| compound | case | functional | remark | result |
|---|---|---|---|---|
| amorphous In-Ga-Zn oxide (In:Ga:Zn = 1:4:1) | O atom (bonded to 1 In and 2 Ga at 1.82 to 2.10 Å) (the lower in coupling of 2 such), defect-free, quenched sample 4 | LAK on r2SCAN geometries | such values missed their lab check; a learned potential made the glass | oxygen-17 quadrupolar coupling C_Q 4.03 MHz |
| amorphous In-Ga oxide (In:Ga = 1:5) | O atom (bonded to 2 In and 1 Ga; 3.27 Å from the defect) at an O vacancy (charge +2; the missing O was bonded to 3 Ga; nearest metals Ga at 2.2 Å, Ga at 2.3 Å, Ga at 2.3 Å, Ga at 3.4 Å and In at 3.4 Å) | LAK on r2SCAN geometries | such values missed their lab check; a learned potential made the glass; the sign means little, as η is near 1 | oxygen-17 quadrupolar coupling C_Q 5.08 MHz |
| amorphous oxide of In and Zn in the atomic ratio 5:1 | O atom (bonded to 4 In; 3.10 Å from the defect) at an O vacancy (charge 0; the missing O was bonded to 3 In; nearest metals In at 1.6 Å, In at 1.9 Å, In at 2.1 Å, In at 3.6 Å and In at 3.6 Å) | r2SCAN | such values missed their lab check; a learned potential made the glass | oxygen-17 quadrupolar coupling C_Q 1.41 MHz; asymmetry parameter of the nuclear quadrupole interaction 0.64 |
| amorphous oxide of Ga and Zn in the atomic ratio 5:1 | O atom (bonded to 3 Ga; 3.86 Å from the defect) (the higher in coupling of 2 such) at an O vacancy (charge 0; the missing O was bonded to 3 Ga; nearest metals Ga at 1.5 Å, Ga at 1.7 Å, Ga at 2.9 Å, Ga at 3.0 Å and Zn at 3.5 Å) | HSE06 on r2SCAN geometries | such values missed their lab check; a learned potential made the glass | oxygen-17 quadrupolar coupling C_Q 5.51 MHz |
| amorphous oxide of In and Zn in the atomic ratio 2:1 | O atom (bonded to 2 In and 2 Zn; 3.72 Å from the defect) at an O vacancy (charge +2; the missing O was bonded to 2 In and 1 Zn; nearest metals Zn at 1.5 Å, In at 2.1 Å, Zn at 2.7 Å, In at 2.9 Å and Zn at 3.1 Å) | HSE06 on r2SCAN geometries | such values missed their lab check; a learned potential made the glass | oxygen-17 quadrupolar coupling C_Q 2.66 MHz |
| amorphous oxide of Ga and Zn in the atomic ratio 1:1 | O atom (bonded to 1 Ga and 3 Zn; 3.62 Å from the defect) at an O vacancy (charge 0; the missing O was bonded to 2 Ga and 1 Zn; nearest metals Ga at 1.2 Å, Ga at 1.7 Å, Zn at 2.7 Å, Ga at 3.1 Å and Zn at 3.3 Å) | HSE06 on r2SCAN geometries | such values missed their lab check; a learned potential made the glass | oxygen-17 quadrupolar coupling C_Q 4.21 MHz |
| amorphous In-Ga-Zn oxide (In:Ga:Zn = 2:3:1) | O atom (bonded to 2 In, 1 Ga and 1 Zn at 1.89 to 2.43 Å), defect-free, quenched sample 8 | LAK on r2SCAN geometries | such values missed their lab check; a learned potential made the glass | oxygen-17 quadrupolar coupling C_Q -1.61 MHz |
| amorphous In-Zn oxide (In:Zn = 1:1) | O atom (bonded to 3 In and 1 Zn; 2.98 Å from the defect) at interstitial H (charge +1; as a hydroxyl; nearest metals Zn at 2.2 Å, In at 2.6 Å, In at 2.7 Å, In at 2.7 Å and In at 2.9 Å) | HSE06 on r2SCAN geometries | such values missed their lab check; a learned potential made the glass | oxygen-17 quadrupolar coupling C_Q 3.66 MHz |